Simulation summary

When Nb5Pt3 in Cmmm is calculated with PET-MAD-S 1.6 (machine-learned potential) (remark: doubtful: it relaxed to a cell whose proportions differ from the given one's by over 8%), the lowest zone-centre optic mode frequency (negative when imaginary) is 70.06 1/cm.
We ran PBEsol on ordered Cd0.4Mg0.6S0.4Te0.6 in R3m (+1% biaxial strain in the (0001) plane) and found that its lowest zone-centre optic mode frequency (negative when imaginary) is 22.44 1/cm.